With r²SCAN-D4//ωB97X-D3(BJ), we obtain for the gas-phase dissociation CuEt → Cu + C2H5 (remark: not checked against measurements) a dissociation energy at 0 K of 2.21 eV.
Calculations on the gas-phase dissociation MoO2(OEt) → MoO2 + OEt with PBE0-D3(BJ)//ωB97X-D3(BJ) (remark: not checked against measurements; a structure keeps a stray imaginary mode) yield a dissociation energy at 0 K of 4.30 eV.
Calculations on bond breaking in a free CaF molecule to give neutral Ca and F atoms with CCSD(T)//ωB97X-D3(BJ) (remark: not checked against measurements) yield a dissociation energy at 0 K of 5.44 eV.
Calculations on the dissociation of SbOCl2 into SbOCl and Cl in the gas phase with ωB97M-V//ωB97X-D3(BJ) (remark: not checked against measurements) yield a dissociation energy at 0 K of 1.82 eV.